Computed values

formula, space group, case, theory, result
CdAlS2Cl, "P2/m, No. 10", -, DFT (LDA), mean Al-site bond distance (CN = 4) 2.300 Å
Sc2Ge2Se5, P-3m1, -, rev-vdW-DF2, hole eff. mass (directional harmonic avg.) 0.689 m_e
K4HgCS, "R3m, No. 160", under biaxial strain of +1% in the (0001) plane, DFT-PBE, atomic volume 31.0 Å³/atom
AsSb3SeTe5, "Cm, No. 8", -, PBE+D3(BJ), mean As-site bond distance (CN = 5) 2.901 Å